Bi4Pb2Sb2Te11 [No. 160] | r2SCAN | magnetic moment 0.00 μB/atom
Au2BaSe2 [No. 69] | r²SCAN+rVV10 | magnetic moment 0.00 μB/atom
Ni2CaSi2 [No. 139] | PBE | formation energy -0.65 eV/atom
ThCa2I6 [No. 11] | r²SCAN+rVV10 | formation energy -1.62 eV/atom
GdMgAlTe4 [I222] | r2SCAN | formation energy -0.97 eV/atom
Sn3Ca6S10 [No. 119] | r2SCAN | density 3.28 g/cm³ | cohesive energy 4.41 eV/atom | states at Fermi level 0.09 per eV per atom
PbKIF2 [No. 107], compare: structure | PBEsol | volume in PBEsol 24.19 Å³ per atom | formation energy in PBEsol -2.022 eV per atom
RbBi2BrF6 [C2/m] | HSE06 | computed band gap 5.14 eV